DFT results

With PET-OMat-S+D3(BJ) (machine-learned potential), we obtain for MgCaSe$_2$ (R-3m, rhombohedral) a volume of 23 Å³/atom. Calculations on ZnHgS$_2$ (R3m, rhombohedral) with DFT-PBEsol yield a volume of 22 Å³/atom. With DFT-HSE06, we obtain for InP (P63/mmc) (at 2 GPa) a density of states within about 0.2 eV of the Fermi level of 0.242 states/eV per atom and a mean Fermi velocity of 6.786 10⁵ m/s. Calculations on K2AuCl4 (P4/mmm) with MS-PBEl yield a formation energy of -1.2 eV/atom. With DFT-HSE06, we obtain for Nb3Sb (Pm-3n) (remark: doubtful: it includes the strain energy of another functional's geometry) a formation energy of -0.5 eV/atom. Calculations on Al$_2$Cs$_2$P$_2$S (C2/m, monoclinic) ((001) biaxial strain, ε$_∥$ = +2%, ε$_⊥$ = 0) with HSE12s+SOC yield a lowest optical phonon at the zone centre (negative if imaginary) of 48.30 cm⁻¹. With DFT-r2SCAN, we obtain for ordered In$_{0.6}$Ga$_{0.2}$Al$_{0.2}$Sb (R3m, rhombohedral) (under +3% shear between [0001] and [1$\bar{1}$00]) an energy relative to the unstrained cell of 2.062 meV/atom and a shear stress of 0.667 GPa. With MACE-MPA-0+D3(BJ) (machine-learned potential), we obtain for Ba2SrCaC4O12 (Pm) a transverse speed of sound in a polycrystal of 2.553 km/s and an elastic Debye temperature of 351.1 K. Calculations on Al2B (P63/mmc) with HSE06+D3(BJ) (remark: doubtful) yield a density of states within about 0.2 eV of the Fermi level of 0.322 states/eV per atom. Calculations on Si$_4$Ge$_3$Sn (Cm, monoclinic) (-2% equibiaxial strain in (001)) with PET-OMAD-S (machine-learned potential) yield a volume of 23 Å³/atom. With PBEsol+DMFT, we obtain for lutetium ruthenium phosphide (LuRu$_{2}$P$_{2}$) (I4/mmm) a largest lasting moment of a d shell in the paramagnet of 0.059 μB, a largest instantaneous moment of a d shell of 1.431 μB and a mass enhancement of the quasiparticles of 1.069. With mTASK, we obtain for B$_4$PAsSb$_2$ (Pmm2, orthorhombic) a calculated smallest direct gap of 0.476 eV. Calculations on La3O4At (P4/mmm) with DFT-PBEsol yield a volume of 21 Å³/atom. Calculations on Sn$_4$P$_5$N$_3$ (R3, rhombohedral) with optB88-vdW yield a density of states within about 0.4 eV of the Fermi level of 0.250 states/eV per atom. Calculations on Mg$_2$Ti$_3$ (R-3m, rhombohedral) (-1.6% equibiaxial strain in (0001)) with r2SCAN-L yield a magnetic moment of 0.4 μB/atom. With HSE12s+SOC, we obtain for Ga$_2$Au$_2$CaSr (P-3m1, trigonal) a volume of 23 Å³/atom.